Simulation summary

* As2GaAlN4 (space group P3m1), in the unit cell of In2GaAlN4: WC density of states within about 0.2 eV of the Fermi energy 0.258 states/eV per atom
* TaC (space group P6_3/mmc), pressure: 3 GPa: r²SCAN density of states within about 0.2 eV of the Fermi energy 0.390 states/eV per atom
* GaInNAs (space group P3m1): PBEsol density of states within about 0.2 eV of the Fermi energy 0.317 states/eV per atom
* W2NbCN2 (space group P3m1): r²SCAN density of states within about 0.2 eV of the Fermi energy 0.314 states/eV per atom